Simulation summary

ordered Hf0.5Ti0.5N (space group P4/nmm), (100) surface, 7.8 Å thick film; PBE; work function 3.54 eV
Ga3As2Sb (space group Imm2), (010) surface, 6.2 Å thick film; PBEsol; work function 4.72 eV
FeSi-type MnSi, (001) surface, 9.0 Å thick film; PBE; work function 4.27 eV
PtPdSi2 (space group Pmc21), (010) surface, 12.0 Å thick film; PBEsol; work function 4.84 eV
NiAs-type LaI, (11-20) surface, 6.0 Å thick film; PBEsol; work function 2.28 eV
Co3Ru (space group P63/mmc), (0001) surface, 6.0 Å thick film; PBEsol; work function 5.12 eV
tetrataenite (NiFe), (101) surface, 10.1 Å thick film; PBEsol; work function 5.09 eV
Sc2In2AlN5 (space group C2/m), (100) surface, 9.1 Å thick film; PBE; work function 4.72 eV